DFT results

compound & space group & method & average DOS within approximately ±0.4 eV of the Fermi level [states/eV per atom] \\
\hline
TiHf$_{2}$Cu$_{6}$As$_{6}$ & P$\bar{3}$1m, No. 162 & DFT-HSE06 & 0.172 \\